Compound & Symmetry & Functional & Result \\
\hline
CNa2O7SiV & P2_1/m, #11 & HSE06 hybrid DFT & sizes of the largest moments within atomic spheres (V) 0.78 μB \\
Mg3ReN4 & Pmn21 & HSE06 hybrid DFT & sizes of the largest moments within atomic spheres (Re) 0.38 μB \\
V2OF7 & Cm & HSE06 hybrid DFT & sizes of the largest moments within atomic spheres (V) 0.73 μB \\
Cl6CrLiTl2 & P-3m1, #164 & HSE06 hybrid DFT & sizes of the largest moments within atomic spheres (Cr) 2.75 μB \\
LiAgNpO5 & C2/c & HSE06 hybrid DFT & sizes of the largest moments within atomic spheres (Ag) 0.41 μB; sizes of the largest moments within atomic spheres (O) 0.19 μB \\
Br6InK2U & C2/m, #12 & HSE06 hybrid DFT & sizes of the largest moments within atomic spheres (U) 2.78 μB \\
CrO8SbSc2 & Cmmm, #65 & HSE06 hybrid DFT & sizes of the largest moments within atomic spheres (Cr) 1.04 μB; sizes of the largest moments within atomic spheres (O) 0.12 μB \\
CaCuF4 & Pnc2, #30 & HSE06 hybrid DFT & sizes of the largest moments within atomic spheres (Cu) 0.82 μB \\